formula & system & theory & remark & result \\
\hline
AlCl3 on the diamond (100) (2×1) reconstructed surface with each dimer atom capped by one H & molecular adsorption, coverage 0.99 nm⁻² & HSE06-D3//r²SCAN+rVV10 & not checked against measurements & adsorption energy (against half a free Al2Cl6 molecule) 0.18 eV \\
AlMe2Cl adsorbed on fluorinated anatase TiO2(101), with 5.2 terminal F and 5.2 bridging F per nm² & molecular adsorption, coverage 0.86 nm⁻² & rev-vdW-DF2//r²SCAN+rVV10 & not checked against measurements; a bond of the surface opens & adsorption energy (against half a free [AlMe2Cl]2 molecule) 0.00 eV \\
2×2 Al adatom structure of clean AlN(0001) & reaction GaCH3(g) → GaCH3* (adsorption of a growth species), cell cross-section 1.00 nm² parallel to the surface & rev-vdW-DF2//r²SCAN+rVV10 & not checked against measurements; includes a rearrangement of the surface & adsorption energy (negative if bound) -2.54 eV \\
AlMe3 adsorbed on α-cristobalite SiO2(101) with 4.9 Cl per nm² & molecular adsorption, coverage 0.61 nm⁻² & r²SCAN+rVV10 & not checked against measurements; at best metastable, as a reacted form is lower in r2SCAN+rVV10 & adsorption energy (against half a free Al2Me6 molecule) 0.15 eV \\
AlMe2Cl adsorbed on hydroxylated wurtzite ZnO(0001), with 5.6 bridging OH per nm² & molecular adsorption, coverage 0.92 nm⁻² & HSE06-D3//r²SCAN+rVV10 & not checked against measurements; the slab has an unscreened polarization field; at best metastable, as a reacted form is lower in r2SCAN+rVV10; a bond of the surface opens & adsorption energy (against half a free [AlMe2Cl]2 molecule) -2.61 eV \\
AlMe2Cl adsorbed on fluorinated bixbyite In2O3(111), with 10.1 F per nm² & coverage 0.56 per nm², intact & HSE06-D3//r²SCAN+rVV10 & not checked against measurements; one of several forms of this termination; a bond of the surface opens & adsorption energy (against half a free [AlMe2Cl]2 molecule) -1.81 eV \\
AlCl3 on fluorinated α-Al2O3(0001) with 15.3 bridging F/nm² & molecular adsorption, coverage 0.73 nm⁻² & HSE06-D3//r²SCAN+rVV10 & not checked against measurements & adsorption energy (against half a free Al2Cl6 molecule) 0.18 eV \\
one Ar atom on free-standing monolayer 1H-WS2 with two S vacancies, one in each face and as close as they can be & - & rev-vdW-DF2 on r²SCAN+rVV10 geometries & r2SCAN+rVV10 missed its lab check on the few such cases measured & adsorption energy (in its physisorption well, negative if bound) -0.141 eV \\
atomic H on the stepped Ru(10-15) surface & 1.0 hydrogen atoms per square nanometre, energetically most favourable site & RPBE on rescaled rev-vdW-DF2 geometries & the same calculation in rev-vdW-DF2 missed its lab check on pure metals & adsorption energy (H taken from gaseous ½ H2, negative if exothermic) -0.53 eV \\
AlMe3 adsorbed on chlorinated monoclinic HfO2(-111), with 2.3 terminal Cl and 6.9 bridging Cl per nm² & molecular adsorption, coverage 0.76 nm⁻² & r²SCAN+rVV10 & not checked against measurements & adsorption energy (against half a free Al2Me6 molecule) -0.05 eV \\
one H2O molecule on free-standing monolayer h-BN with a ten-atom hole (two fused rings) whose 8 rim atoms each carry one H & the relaxed defect's two sides differ, and one is called the upper & RPBE-D3(0) on r²SCAN+rVV10 geometries & r2SCAN+rVV10 missed its lab check on the few such cases measured; the molecule can also react with the sheet & adsorption energy (in its physisorption well on the upper side, negative if bound) -0.370 eV \\
clean Ge(001)-2×1 & reaction As2(g) → As2* (adsorption of a growth species), 2.56 nm² cell & HSE06-D3(BJ)//r²SCAN+rVV10 & not checked against measurements & adsorption energy (negative if bound) -3.11 eV \\
atomic C on the stepped Mo(321) surface & 1.8 carbon atoms per square nanometre, energetically most favourable site & rev-vdW-DF2 & this method missed its lab check on pure metals & adsorption energy (C taken from gaseous CH4 minus 2 H2, negative if exothermic) 0.99 eV \\
AlMe3 adsorbed on amorphous Si3N4 with 4.3 F and 4.3 NH per nm² & molecular adsorption, coverage 0.86 nm⁻² & ωB97M-V//r²SCAN+rVV10 & not checked against measurements; one small patch, and a learned potential made the glass; the surface is metastable, as it has a lower form & adsorption energy (against half a free Al2Me6 molecule) -0.59 eV \\
atomic silicon on Ir(111) & 1.7 silicon atoms per square nanometre, energetically most favourable site & BEEF-vdW on rescaled rev-vdW-DF2 geometries & the same calculation in rev-vdW-DF2 missed its lab check on pure metals & adsorption energy (Si taken from solid Si, negative if exothermic) -1.22 eV \\
one Xe atom on free-standing monolayer h-BN with a four-atom hole (one N and its three neighbours) whose 6 rim atoms are replaced by O & - & RPBE-D3(0) on r²SCAN+rVV10 geometries & r2SCAN+rVV10 missed its lab check on the few such cases measured & adsorption energy (in its physisorption well, negative if bound) -0.147 eV \\
TMA on Si(111) terminated by one F per top-layer Si atom & molecular adsorption, coverage 0.87 nm⁻² & HSE06-D3//r²SCAN+rVV10 & not checked against measurements; an idealized termination & adsorption energy (against half a free Al2Me6 molecule) 0.09 eV \\
one H2 molecule on free-standing pristine monolayer 1T-PtSe2 & - & RPBE-D3(0) on r²SCAN+rVV10 geometries & r2SCAN+rVV10 missed its lab check on the few such cases measured & adsorption energy (in its physisorption well, negative if bound) -0.050 eV \\
GaN(11-20) clean surface & reaction GaCH3(g) → GaCH3* (adsorption of a growth species), cell cross-section 1.14 nm² parallel to the surface & HSE06-D3(BJ)//r²SCAN+rVV10 & not checked against measurements & adsorption energy (negative if bound) -2.38 eV \\
atomic Cl on the Si-terminated C54-TiSi2(111) surface & axes a < b < c, 1.5 Cl atoms/nm², most stable site & RPBE on rescaled rev-vdW-DF2 geometries & the same calculation in rev-vdW-DF2 missed its lab check on pure metals; the clean surface is partly reconstructed & adsorption energy (Cl taken from gaseous HCl minus ½ H2, negative if exothermic) -0.62 eV \\
F* on Si-terminated TaSi2(10-12) & 1.0 fluorine atoms per square nanometre, energetically most favourable site & RPBE on rescaled rev-vdW-DF2 geometries & the same calculation in rev-vdW-DF2 missed its lab check on pure metals & adsorption energy (F taken from gaseous HF minus ½ H2, negative if exothermic) -1.02 eV \\
B* on Si-terminated CoSi2(111) & 2.0 boron atoms per square nanometre, energetically most favourable site & BEEF-vdW on rescaled rev-vdW-DF2 geometries & the same calculation in rev-vdW-DF2 missed its lab check on pure metals; the thin clean slab is slightly more stable with its upper planes slid & adsorption energy (B taken from gaseous BH3 minus 3/2 H2, negative if exothermic) 0.06 eV \\
atomic hydrogen on Pd(111) & 1.7 hydrogen atoms per square nanometre, energetically most favourable site & RPBE on rescaled rev-vdW-DF2 geometries & the same calculation in rev-vdW-DF2 missed its lab check on pure metals & adsorption energy (H taken from gaseous ½ H2, negative if exothermic) -0.43 eV \\
Me2AlCl on bare NiO(100) & molecular adsorption, coverage 0.73 nm⁻² & rev-vdW-DF2//r²SCAN+rVV10 & not checked against measurements; no Hubbard U & adsorption energy (against half a free [AlMe2Cl]2 molecule) -1.57 eV \\
C* on Si-terminated NiSi2(111) & 2.0 carbon atoms per square nanometre, energetically most favourable site & RPBE on rescaled rev-vdW-DF2 geometries & the same calculation in rev-vdW-DF2 missed its lab check on pure metals & adsorption energy (C taken from gaseous CH4 minus 2 H2, negative if exothermic) 3.64 eV \\
clean GaAs(110) & reaction As2(g) → As2* (adsorption of a growth species), 1.35 nm² cell & rev-vdW-DF2//r²SCAN+rVV10 & not checked against measurements & adsorption energy (negative if bound) -1.19 eV \\
one H2 molecule on free-standing monolayer 1H-MoS2 with one Mo vacancy & - & RPBE-D3(0) on r²SCAN+rVV10 geometries & r2SCAN+rVV10 missed its lab check on the few such cases measured; the molecule can also react with the sheet & adsorption energy (in its physisorption well, negative if bound) -0.056 eV \\
AlCl3 adsorbed on zinc-blende ZnS(110), with one H2S for each top Zn, a third of them split into SH and H & molecular adsorption, coverage 0.82 nm⁻² & ωB97M-V//r²SCAN+rVV10 & not checked against measurements & adsorption energy (against half a free Al2Cl6 molecule) -1.00 eV \\
one Ar atom on free-standing monolayer 1H-MoS2 with one S vacancy in the upper face & - & HSE06-D3(BJ) on r²SCAN+rVV10 geometries & r2SCAN+rVV10 missed its lab check on the few such cases measured & adsorption energy (in its physisorption well on the upper side, negative if bound) -0.192 eV \\
single Ne atom on a freestanding h-BN monolayer with one B vacancy & - & HSE06-D3(BJ) on r²SCAN+rVV10 geometries & r2SCAN+rVV10 missed its lab check on the few such cases measured & adsorption energy (in its physisorption well, negative if bound) -0.029 eV \\
Me2AlCl on bare MgO(100) & molecular adsorption, coverage 0.71 nm⁻² & r²SCAN+rVV10 & not checked against measurements & adsorption energy (against half a free [AlMe2Cl]2 molecule) -1.58 eV \\
atomic hydrogen on Al(111) & 2.0 hydrogen atoms per square nanometre, energetically most favourable site & r²SCAN+rVV10 on rescaled rev-vdW-DF2 geometries & the same calculation in rev-vdW-DF2 missed its lab check on pure metals & adsorption energy (H taken from gaseous ½ H2, negative if exothermic) 0.21 eV \\